Computed values

C30H22Co2N4O10 [P-1] by r²SCAN+rVV10 -> magnetic moment per atom 0.00 μB per atom
monoclinic C8H12Br4 [P21/c, monoclinic] by HSE -> theoretical minimum direct energy gap 5.97 eV, theoretical E_g^SOC 5.84 eV
tetragonal AgAl2Ir2NiTi2 [P-4m2, tetragonal] by r²SCAN -> ρλ along the worst axis 23.7 ×10⁻¹⁶ Ω m²
cubic AlCoPdSc [F-43m, cubic] by r²SCAN -> cell volume per atom 14.9 Å3/atom
cubic Cs2I6Mo [Fm-3m, cubic] by r²SCAN+U+rVV10 -> largest sphere-integrated spin magnetic moment 2.51 μ_B
orthorhombic CaNi10Ta [Pmmm, orthorhombic] by r²SCAN -> heat of formation -0.05 eV atom⁻¹
orthorhombic Mo6Nb5Ti [Immm, orthorhombic] by r²SCAN -> heat of formation -0.11 eV atom⁻¹
Cs2KBiF6 [Fm-3m] by HSE -> theoretical minimum direct energy gap 6.48 eV, theoretical E_g^SOC 5.36 eV, theoretical smallest same-k valence-to-conduction gap with SOC 5.46 eV